Simulation summary

The reaction Hf(hfac)3* + Cl* + Hhfac(g) → Hf(hfac)4* + HCl(g) at a top Hf atom (originally bonded to 4 O and 3 Cl) on chlorinated monoclinic HfO2(-111) surface at a Cl coverage of 9.2 nm⁻² (1.31 nm² cell) was studied in RPBE//r2SCAN+rVV10 (remark: not checked against measurements; a state may be metastable; crowded by its periodic images; includes the strain of a crowded layer; may include a rearrangement of the surface), where its reaction energy of the ligand uptake step equals 0.45 eV. Within r2SCAN+rVV10, the reaction Al(OCH3)* + F* + CH3OH(g) → Al(OCH3)2* + HF(g) at a top Al atom (originally bonded to 3 F and 3 O) on fluorinated α-Al2O3(0001), θ(F) = 10.2 nm⁻² (in a rebuilt form of the surface, 1.37 nm² cell) (remark: not checked against measurements; the starting site has a lower form; the surface has many rebuilt forms, and lower ones may exist) is found to have a reaction energy of the ligand uptake step of -0.13 eV.